First-principles data

When Ru₃RhCo₂Al₆ (Cmmm, No. 65) ((001)-plane biaxial strain: +0.8%) is calculated with PBEsol, the D(E) averaged from about 0.4 eV below to about 0.4 eV above E_F is 0.641 states/eV per atom, the energy relative to the unstrained structure is 1.882 meV atom⁻¹ and the mean in-plane stress σ_∥ (positive = tensile) is 2.983 GPa.

When Ni₃O₄ spinel is calculated with PBE+U, the D(E) averaged from about 0.4 eV below to about 0.4 eV above E_F is 0.585 states/eV per atom.

We ran PBEsol on CsOs₂O₆ (Fd3̄m, No. 227) ((001)-plane biaxial strain: -3%) and found that its D(E) averaged from about 0.4 eV below to about 0.4 eV above E_F is 0.568 states/eV per atom, its energy relative to the unstrained structure is 23.13 meV atom⁻¹ and its mean in-plane stress σ_∥ (positive = tensile) is -8.654 GPa.

We ran optB86b-vdW on ReMoS₂Se₂ (Pm, No. 6) and found that its D(E) averaged from about 0.4 eV below to about 0.4 eV above E_F is 0.390 states/eV per atom.